Calculated properties

InGaAsSb in R3m, Si substituting for Ga, 1 in 7 | GGA-PBE (remark: doubtful: it includes the strain energy of another functional's geometry) | substitution energy 1.14 eV
MoSTe in Cm, Sc substituting for Mo (site 1 of 3), 1 in 9 | LDA | substitution energy -0.57 eV